{"compound": "Cr2Pt3", "space_group": "I4/mmm", "method": "r²SCAN+SOC", "remark": "doubtful", "net magnetization [μ_B/atom]": 1.07}
{"compound": "MnFePtAl", "space_group": "F-43m", "method": "DFT-LDA", "net magnetization [μ_B/atom]": 1.01}
{"compound": "FeCuC5N6O", "space_group": "I4mm", "system": "-2.4% biaxial strain in the (001) plane", "method": "WC", "net magnetization [μ_B/atom]": 0.07}
{"compound": "Co2AuSn2", "space_group": "P3m1", "system": "at 3 GPa", "method": "revTPSS", "net magnetization [μ_B/atom]": 0.25}
{"compound": "BaIrH6", "space_group": "R-3m", "method": "HSE06 hybrid DFT", "net magnetization [μ_B/atom]": 0.12}
{"compound": "Ag3PdNi", "space_group": "P2/m", "system": "at 8 GPa", "method": "DFT (PBEsol)", "net magnetization [μ_B/atom]": 0.02}
{"compound": "CoRhFeGa", "space_group": "Pmmm", "method": "r²SCAN+rVV10", "net magnetization [μ_B/atom]": 1.23}
{"compound": "Ni2RhAl", "space_group": "P4/mmm", "system": "on the lattice of Pt2RhAl", "method": "HSE06 hybrid DFT", "net magnetization [μ_B/atom]": 0.46}
{"compound": "CuO2F6", "space_group": "P-1", "system": "at 1 GPa", "method": "BEEF-vdW", "net magnetization [μ_B/atom]": 0.11}
{"compound": "LaNiO4", "space_group": "P-1", "method": "PBEsol+SOC", "net magnetization [μ_B/atom]": 0.16}
{"compound": "VF3", "space_group": "Pm-3m", "method": "rSCAN", "net magnetization [μ_B/atom]": 0.50}
{"compound": "GdGa3O6", "space_group": "R3", "system": "+2.4% uniaxial strain along [0001], other dimensions held", "method": "LDA+U", "net magnetization [μ_B/atom]": 0.70}
{"compound": "EuAgSeF", "space_group": "P4/nmm", "system": "+3% uniaxial strain along [110]", "method": "HSE06 hybrid DFT", "net magnetization [μ_B/atom]": 1.75}
{"compound": "Ru2Co3", "space_group": "C2/m", "method": "r2SCAN meta-GGA", "net magnetization [μ_B/atom]": 1.25}
{"compound": "ZnMn4S2Te3", "space_group": "R3m", "method": "DFT-LDA", "net magnetization [μ_B/atom]": 1.73}
{"compound": "Ti3AuN", "space_group": "Pm-3m", "system": "+3% biaxial strain in the (001) plane, other dimensions held", "method": "HSE06 hybrid DFT", "net magnetization [μ_B/atom]": 0.27}
{"compound": "Co4Mn3Fe", "space_group": "Im-3m", "method": "HSE06 hybrid DFT", "net magnetization [μ_B/atom]": 2.66}
{"compound": "MnTe5", "space_group": "P2/m", "method": "AM05", "net magnetization [μ_B/atom]": 0.00}
{"compound": "Co2B", "space_group": "I4/mcm", "method": "MS1", "net magnetization [μ_B/atom]": 0.85, "experimental value": "saturation moment per atom 0.507 μB (printed per 3d atom)"}
{"compound": "NiSiO3", "space_group": "R-3", "system": "-1.5% uniaxial strain along [0001]", "method": "TASK", "net magnetization [μ_B/atom]": 0.40}
{"compound": "Hg2MnZnS2Se2", "space_group": "P1", "system": "-1.5% biaxial strain in the (001) plane", "method": "DFT (PBEsol)", "net magnetization [μ_B/atom]": 0.00}
{"compound": "Ni2AuZn", "space_group": "C2/m", "method": "vdW-DF-cx", "net magnetization [μ_B/atom]": 0.00}
{"compound": "GdCo3B2", "space_group": "P6/mmm", "method": "WC", "net magnetization [μ_B/atom]": 1.16, "experimental value": "saturation moment per atom 1.08 μB"}
{"compound": "CuF3", "space_group": "C2/m", "system": "-2.4% biaxial strain in the (001) plane, other dimensions held", "method": "revM06", "net magnetization [μ_B/atom]": 0.50}